First-principles data

C17H22B10 [P-1]; HSE06+D3(BJ) (remark: doubtful); reciprocal of the direction-averaged inverse hole effective mass 5.146 mₑ
Ni8Ru [I4/mmm]; TM (remark: doubtful: it includes the strain energy of another functional's geometry); ΔH_f 0.05 eV atom⁻¹